tetragonal Ta2Ge (I4/mcm)
functional: r²SCAN+SOC
electronic DOS in a window of about ±0.2 eV centered on the Fermi energy: 0.469 states/eV per atom

tetragonal Ag2ZnSc (P4mm)
functional: DFT (PBEsol)
electronic DOS in a window of about ±0.2 eV centered on the Fermi energy: 0.661 states/eV per atom
Fermi-surface average of vF: 3.854 10⁵ m/s
Hill shear modulus: 31.07 GPa
modulus of elasticity (Hill average): 84.38 GPa
elastic stiffness c11: 110.0 GPa
elastic stiffness c12: 95.64 GPa

hexagonal CuMg2 (P63/mmc)
functional: HSE06 hybrid DFT
electronic DOS in a window of about ±0.2 eV centered on the Fermi energy: 0.239 states/eV per atom

Bi2Te3-type In2Te3 (R-3m), -1.2% uniaxial strain along [0001]
functional: LDA+SOC
electronic DOS in a window of about ±0.2 eV centered on the Fermi energy: 0.319 states/eV per atom

tetragonal W3Ta (P4/mmm)
functional: DFT-LDA
electronic DOS in a window of about ±0.2 eV centered on the Fermi energy: 0.392 states/eV per atom
Fermi-surface average of vF: 7.758 10⁵ m/s

CsCl-type AlRu, [001], [110] shear strain component = +3%
functional: HSEsol
electronic DOS in a window of about ±0.2 eV centered on the Fermi energy: 0.610 states/eV per atom
Fermi-surface average of vF: 6.884 10⁵ m/s
strain-induced change in total energy: 5.104 meV per atom
shearing stress (τ): 4.225 GPa

Ti2ZnN (P63/mmc), +1.2% uniaxial strain along [1-100]
functional: r2SCAN meta-GGA
electronic DOS in a window of about ±0.2 eV centered on the Fermi energy: 0.468 states/eV per atom
strain-induced change in total energy: 1.524 meV per atom
uniaxial stress σ (positive in tension): 3.346 GPa

orthorhombic MoNbS4 (Amm2)
functional: DFT-LDA
electronic DOS in a window of about ±0.2 eV centered on the Fermi energy: 0.518 states/eV per atom

hexagonal InCu3Pd2 (P-62m), in the Au2Cu3In lattice
functional: HISS
electronic DOS in a window of about ±0.2 eV centered on the Fermi energy: 0.264 states/eV per atom

orthorhombic CuTa4 (Fmmm)
functional: r2SCAN meta-GGA
electronic DOS in a window of about ±0.2 eV centered on the Fermi energy: 0.982 states/eV per atom

CrB-type NiB, uniaxial ε_[010] = -4.5%, ε⊥ = 0
functional: HSE06 hybrid DFT
electronic DOS in a window of about ±0.2 eV centered on the Fermi energy: 0.179 states/eV per atom
Fermi-surface average of vF: 6.690 10⁵ m/s
strain-induced change in total energy: 28.30 meV per atom
uniaxial stress σ (positive in tension): -27.64 GPa

Mg3ZrCu4 (Im-3m)
functional: MS-PBEl
electronic DOS in a window of about ±0.2 eV centered on the Fermi energy: 0.800 states/eV per atom

cubic GaCuIrMg (F-43m)
functional: rVV10+SOC
electronic DOS in a window of about ±0.2 eV centered on the Fermi energy: 0.396 states/eV per atom
Fermi-surface average of vF: 7.159 10⁵ m/s
Hill shear modulus: 23.72 GPa
modulus of elasticity (Hill average): 67.02 GPa
elastic stiffness c11: 130.5 GPa
elastic stiffness c12: 127.4 GPa

rhombohedral TiNbCN (R3m), at 7.5 gigapascals
functional: optB88-vdW
electronic DOS in a window of about ±0.2 eV centered on the Fermi energy: 0.350 states/eV per atom
Fermi-surface average of vF: 6.232 10⁵ m/s

orthorhombic Cu5Pd (Cmmm)
functional: r²SCAN+SOC
electronic DOS in a window of about ±0.2 eV centered on the Fermi energy: 0.292 states/eV per atom

HfRuIrTl (F-43m), on the lattice of HfRuIrAl
functional: r²SCAN+rVV10
electronic DOS in a window of about ±0.2 eV centered on the Fermi energy: 0.119 states/eV per atom

orthorhombic ZnAsTe (Pmn21)
functional: r2SCAN meta-GGA
electronic DOS in a window of about ±0.2 eV centered on the Fermi energy: 0.379 states/eV per atom
orientationally averaged unscreened plasma frequency: 4.469 eV
orientationally averaged ρλ figure of merit: 17.73 10⁻¹⁶ Ω m²

rhombohedral In4Au3 (R-3m)
functional: DFT-LDA
electronic DOS in a window of about ±0.2 eV centered on the Fermi energy: 0.369 states/eV per atom

hexagonal GaPt2Ti (P63/mmc)
functional: r²SCAN+SOC
electronic DOS in a window of about ±0.2 eV centered on the Fermi energy: 0.460 states/eV per atom

tetragonal Pt6TiMg (P4/mmm)
functional: HSE06 hybrid DFT
electronic DOS in a window of about ±0.2 eV centered on the Fermi energy: 0.511 states/eV per atom
Hill shear modulus: 103.1 GPa
modulus of elasticity (Hill average): 269.6 GPa
elastic stiffness c11: 341.4 GPa
elastic stiffness c12: 178.6 GPa
elastic stiffness c13: 181.5 GPa

hexagonal SnOsZr (P-62m)
functional: optB86b-vdW
electronic DOS in a window of about ±0.2 eV centered on the Fermi energy: 0.444 states/eV per atom

TaRh2 (Cmmm)
functional: optB88-vdW
electronic DOS in a window of about ±0.2 eV centered on the Fermi energy: 0.534 states/eV per atom

orthorhombic GaZn2AgBa (Imm2)
functional: vdW-DF3-opt1
electronic DOS in a window of about ±0.2 eV centered on the Fermi energy: 0.513 states/eV per atom

hexagonal WSc2B6 (P6/mmm)
functional: DFT (PBEsol)
electronic DOS in a window of about ±0.2 eV centered on the Fermi energy: 0.113 states/eV per atom
Hill shear modulus: 242.2 GPa
modulus of elasticity (Hill average): 550.1 GPa
elastic stiffness c11: 612.7 GPa
elastic stiffness c12: 55.53 GPa
elastic stiffness c13: 129.6 GPa